DFT results

Task: estimate the r2SCAN on PBEsol geometries result for a random distribution of H on the C sublattice of tantalum carbide (TaC) (Fm3̄m) (c = 2.9/100 per lattice site, or 6% relative to C sites only).
Answer: approximate relative contribution of tantalum to the PDOS at E_F 86 %, approximate relative contribution of carbon to the PDOS at E_F 14 % and approximate relative contribution of hydrogen to the PDOS at E_F 0.0 %

Task: estimate the r2SCAN on PBEsol geometries result for a random distribution of Al on the Cu sublattice of copper (Cu) (Fm3̄m) (5.8 defects per 100 lattice sites).
Answer: approximate relative contribution of copper to the PDOS at E_F 98 % and approximate relative contribution of aluminum to the PDOS at E_F 2 %

Task: estimate the r2SCAN on PBEsol geometries result for anti-site disordering in purple plague (AuAl₂) (Fm3̄m) (chemical long-range order 0.74 on a scale from 0 for random to 1 for ordered).
Answer: approximate relative contribution of aluminum to the PDOS at E_F 39 % and approximate relative contribution of gold to the PDOS at E_F 61 %

Q: What does GGA-PBEsol give for randomly distributed Al vacancies in vanadium trialuminide (Al₃V) (I4/mmm) (D022 structure, 6.2 per 100 lattice sites, or 8% of the Al sites, begun with parallel moments) (remark: a cell changed shape, which a film might not allow)?
A: The approximate relative contribution of aluminum to the PDOS at E_F is 4 % and the approximate relative contribution of vanadium to the PDOS at E_F is 96 %.